Calculated properties

With r2SCAN+D3(BJ)-ATM, we obtain for ZrMo2B4 (#71) a formation energy of -0.70 eV per atom.
With DFT (PBEsol), we obtain for Ti2TaNi (#123) (remark: doubtful: it relaxed to a cell whose proportions differ from the given one's by over 8%) a formation energy of -0.18 eV per atom.
Calculations on YHfNi (P4/nmm) with DFT (r2SCAN) yield a formation energy of -0.33 eV per atom.
With optB88-vdW, we obtain for Ru6RhAl7 (#123) (remark: doubtful: it includes the strain energy of another functional's geometry) a formation energy of -0.70 eV per atom.
With optB88-vdW, we obtain for tetragonal strontium stannate (#140) a formation energy of -2.45 eV per atom.
With DFT (r2SCAN), we obtain for KAg3Cl2F4 (Cmmm) a formation energy of -1.32 eV per atom.
Calculations on Au4Ag2LiCd2 (#8) with r2SCAN+D4+SOC (remark: doubtful: it includes the strain energy of another functional's geometry) yield a formation energy of -0.23 eV per atom.
With hybrid DFT (HSE06), we obtain for Ta3Mo (#11) (remark: doubtful: it includes the strain energy of another functional's geometry) a formation energy of -0.13 eV per atom.
Calculations on MoIr2 (I41/amd) with DFT (r2SCAN) yield a formation energy of -0.28 eV per atom.
Calculations on Ti3S5Te (#157) with vdW-DF-cx (remark: doubtful: it includes the strain energy of another functional's geometry) yield a formation energy of -1.52 eV per atom.
With HSE06+D3(BJ), we obtain for Cu3AlIn2Se6 (C2) a formation energy of -0.48 eV per atom.
With DFT (r2SCAN), we obtain for Na3Ba3As2Bi (#189) a formation energy of -1.04 eV per atom.
Calculations on stishovite (silica) with DFT (r2SCAN) yield a formation energy of -2.92 eV per atom. Experimentally, SiO2 (P42/mnm) has a formation enthalpy of -874.4 kJ/mol (stishovite, 298 K).
Calculations on Ag2CuSbTe4 (#121) with hybrid DFT (HSE06) (remark: doubtful: it includes the strain energy of another functional's geometry) yield a formation energy of -0.10 eV per atom.
With DFT (r2SCAN), we obtain for Al6P5As (C2) a formation energy of -0.73 eV per atom.
With vdW-DF-cx, we obtain for Sr3MgIn2 (#123) (remark: doubtful: it includes the strain energy of another functional's geometry) a formation energy of -0.42 eV per atom.